{"compound": "K3CdGa8", "space_group": "No. 119", "method": "r²SCAN", "formation energy per atom [eV/atom]": -0.2}
{"compound": "dolomite-type BaSn(BO3)2", "method": "GGA-PBEsol", "formation energy per atom [eV/atom]": -2.5}
{"compound": "TlYSe2", "space_group": "No. 166", "method": "r2SCAN+rVV10", "formation energy per atom [eV/atom]": -1.6}
{"compound": "TiNbP4", "space_group": "Cm", "method": "r²SCAN", "formation energy per atom [eV/atom]": -0.7}
{"compound": "Ba3Sr2In5Bi", "space_group": "No. 187", "method": "r²SCAN", "formation energy per atom [eV/atom]": -0.7}
{"compound": "Zn2GaTe2Cl3", "space_group": "No. 5", "method": "r2SCAN+rVV10", "formation energy per atom [eV/atom]": -1.0}
{"compound": "ThCo2H6", "space_group": "P6/mmm", "method": "r²SCAN", "formation energy per atom [eV/atom]": -0.3}
{"compound": "AgSbS2", "space_group": "C2/c", "method": "r2SCAN+rVV10", "formation energy per atom [eV/atom]": -0.2, "experimental value": "AgSbS2 (phase not stated): formation enthalpy -103 kJ/mol (298 K, EMF)"}
{"compound": "Tb4N2Se3", "space_group": "No. 12", "method": "r²SCAN", "formation energy per atom [eV/atom]": -2.1}
{"compound": "beryllium titanate", "space_group": "No. 161", "method": "r²SCAN", "formation energy per atom [eV/atom]": -3.0}
{"compound": "HfSI", "space_group": "No. 131", "method": "r2SCAN+rVV10", "formation energy per atom [eV/atom]": -1.4}
{"compound": "rock-salt barium telluride", "space_group": "No. 225", "method": "r²SCAN", "formation energy per atom [eV/atom]": -2.1, "experimental value": "formation enthalpy -266 kJ/mol (NaCl type (B1), 298 K)"}